Computed values

We ran PBE on Co₄AlSi₃ [No. 146] and found that its largest atom-resolved magnetic moment is 0.26 Bohr magnetons, its net magnetization is 0.13 T, its magnitude of the spin polarisation of the Fermi-level density of states is 73 % and its energy gain of the FM state over the most stable alternative spin configuration is 6 meV per magnetic atom.
We ran r²SCAN on MnFe2InO4(OH)4 [P21] and found that its largest atom-resolved magnetic moment is 3.81 Bohr magnetons, its net magnetization is 0.00 T and its energy gain of the FM state over the most stable alternative spin configuration is -184 meV per magnetic atom.